DFT results

Within r²SCAN, the (103) surface of SrNi2Ge2 (I4/mmm) (ending in Ni over Ge) is found to have a Ni surface-atom displacement along the outward normal, referenced to the slab center of -0.47 Å.